Calculated properties

We ran LC-ωPBE-D3(BJ)/SMD//B3LYP-D4 on the aqueous cleavage of the B-O bond of B(OH)2-OPO(OH)2 (a cluster model of borophosphosilicate glass) by water (helped by H3PO4) (associative pathway, 3 additional explicit waters, etchant concentration 1 mol/L) (remark: this method missed its lab check; in ωB97M-V/SMD it lies below a neighboring minimum, so is no barrier from that side) and found that its Gibbs free energy of the second transition state (H transfer) relative to the separated reactants at 25 °C is -7.4 kJ mol⁻¹. When the reaction SiClF(a) → SiF(a) + Cl(a) on RhSi(011) in the MnP structure with Si termination (axes b < a < c) is calculated with rev-vdW-DF2 (remark: not checked against measurements), the ΔE of reaction with adsorbates at infinite separation is 0.03 eV. We ran r2SCAN+rVV10 on a single Ru adatom on bare InAs(110) (remark: this method missed its lab check on barriers; the adatom is metastable, as it's lower once it enters or rearranges the surface; it may sink or react before it hops; functionals disagree on its spin) and found that its Ea for hopping along the fast-diffusion direction is 0.875 eV. When the reaction CHC* → C2* + H* on Si-terminated IrSi(011) (axes b < a < c) is calculated with RPBE//rev-vdW-DF2 (remark: not checked against measurements), the ΔE of reaction with adsorbates at infinite separation is 0.82 eV. We ran LAK + Landauer transport on Ru on the Ni site at the (110) twin boundary in MnP-type NiSi (with 1.47 solute atoms per square nanometre) (remark: the same calculation in r2SCAN missed its lab check on pure metals' clean boundaries; may not be converged) and found that its added area-specific resistance vs. the undoped boundary is 0.26 fΩ m², its RA product is 1.45 fΩ m², its electron reflection coefficient R (mean) is 46.5 % and its Landauer conductance per unit area is 0.3206 ×10¹⁵ S/m². We ran transition-state theory on r2SCAN+rVV10 with RPBE's prefactor on a single C adatom on Co(0001) (remark: this method missed its lab check on barriers; only a scale, as the barrier is under 3 kT) and found that its site-to-site jump frequency per path along the easiest direction at 400 °C is 7.7e+11 s⁻¹. When glide on (10-10) with slip vector 1/3[-12-10] in hexagonal Be1 O1 (P63mc, no. 186) (1.51 Å between the planes across the cut, 3% out-of-plane compressive strain, constant-stress enthalpy including the work done against the normal load) is calculated with r²SCAN (remark: not checked against measurements), the γ_usf with in-plane atomic positions held fixed and relaxation along the plane normal is 3127 mJ/m², the normalised shear displacement at the peak of the γ-line, out-of-plane relaxation only is 0.5 and the theoretical shear strength from the maximum slope of the γ-surface slip path, with relaxation only perpendicular to the slip plane is 38.69 GPa. We ran r²SCAN on orthorhombic Ge1 Ni2 P1 (Pbcm, no. 57) (r2SCAN-relaxed structure, c < b < a) and found that its areal ballistic conductance for transport normal to the (001) plane is 0.802 ×10¹⁵ S/m², its areal ballistic conductance for transport normal to the (100) plane is 0.641 ×10¹⁵ S/m², its areal ballistic conductance for transport normal to the (010) plane is 0.788 ×10¹⁵ S/m², its areal ballistic conductance for transport normal to the (110) plane is 0.737 ×10¹⁵ S/m², its areal ballistic conductance for transport normal to the (101) plane is 0.718 ×10¹⁵ S/m² and its areal ballistic conductance for transport normal to the (011) plane is 0.736 ×10¹⁵ S/m². When the etch step *RuCl2 + *Cl → RuCl3(g) (the Ru is an adatom, and takes Cl from the terrace) on Ru(0001) with 6.0 Cl/nm² on the terrace (1.01 nm² surface cell) is calculated with r2SCAN+rVV10, the ZPVE correction to the reaction barrier is -0.01 eV. We ran PBEsol (partly with r2SCAN force constants) + T-matrix and Boltzmann transport on a Sn-on-As substitution in c-BAs (1E20 defects/cc, defect charge -1, free-carrier scattering off) (remark: the same calculation in r2SCAN missed its lab check on dopants that give free carriers) and found that its average inverse relaxation time for phonon-defect scattering at 1.5 THz is 0.14 ns⁻¹, its average inverse relaxation time for phonon-defect scattering at 2 THz is 0.60 ns⁻¹, its average inverse relaxation time for phonon-defect scattering at 3 THz is 9.5 ns⁻¹, its average inverse relaxation time for phonon-defect scattering at 4 THz is 84 ns⁻¹, its average inverse relaxation time for phonon-defect scattering at 6 THz is 35 ns⁻¹ and its average inverse relaxation time for phonon-defect scattering at 8 THz is 25 ns⁻¹. When an O atom (neighbours Zn at 1.95 Å (which has 3 O), Zn at 2.09 Å (3 O), In at 2.15 Å (5 O), In at 2.18 Å (5 O); 2.77 Å from the defect) at an O vacancy holding one H (charge -1; as H on metal; the missing O was bonded to 1 In and 3 Zn; nearest metals Zn at 1.7 Å, In at 2.0 Å, Zn at 2.3 Å, Zn at 3.1 Å and Zn at 3.2 Å) in amorphous InGaZnO4 of low density (4.75 g/cm³) is calculated with r²SCAN (remark: not checked against measurements; a learned potential made the glass; it may ionize in a larger cell; metals trap two of the electrons, and in HSE06 such forms are almost never as stable as charge +1; without the cell's charged background, about 0.2 eV higher per unit of positive charge; with the core hole its sign may differ), the initial-state O 1s core-level binding energy shift relative to the O average in the defect-free film is 0.42 eV and the initial-state O 1s core-level shift (CLS) from the same atom's binding energy in the pristine structure is 0.45 eV. We ran transition-state theory on optB88-vdW//r2SCAN+rVV10 on the reaction Mo(CO)6 → Mo(CO)5* + CO* at a full inhibitor layer of acetylacetone (enol) (bound by Hacac → C5H7O2* + ½ H2; 2.7 per nm²) on bare (110) face of tungsten (cell footprint 1.48 nm², gas pressure set to 10 Pa) (remark: not checked against measurements; from a constrained structure, not a true saddle; other bonds change too; the inhibitors move aside, over an unknown barrier; the top may be a constrained point on the way into the layer; with estimated vibrations) and found that its Ea(from adsorbed state, 250 °C) in the Arrhenius rate law is 2.40 eV, its log10 of the rate constant from the adsorbed state in s⁻¹ at 250 °C is -12.7, its log10 of the reverse rate constant in s⁻¹ at 250 °C is -1.2 and its log10(forward TOF / s⁻¹) at 250 °C, without the back reaction is -21.3.